Calculated properties

LiCeI4 [P2/m]
functional: HSE06
calculated least direct gap: 3.11 eV

marcasite iron ditelluride [Pnnm, #58], on the r2SCAN structure
functional: G0W0@r2SCAN, plus r2SCAN's shift by spin-orbit coupling
calculated least direct gap: 1.16 eV